DFT results

## non-crystalline GeSe, reaction Ge-Ge + HF → Ge-F + H-Ge of one molecule with one Ge-Ge bond, at one 2.5 Å bond picked as typical, with the attacked Ge bonded to 2 Se and 2 Ge, and the leaving Ge to 2 Se and 2 Ge at angles of 92°, 99° and 144° to the bond, before the molecule comes
r2SCAN+rVV10 results
remark: a learned potential made the glass
net atomic charge on the attacked Ge (Bader): 0.54 e
QTAIM charge of the leaving Ge atom: 0.50 e

## amorphous GeSe2, reaction Ge-Se + H2O → Ge-OH + H-Se of one molecule with one Ge-Se bond, at one 2.4 Å bond picked as typical, with the attacked Ge bonded to 4 Se, and the leaving Se to 2 Ge at an angle of 101° to the bond, before the molecule comes
r2SCAN+rVV10 results
remark: a learned potential made the glass
net atomic charge on the attacked Ge (Bader): 0.99 e
QTAIM charge of the leaving Se atom: -0.55 e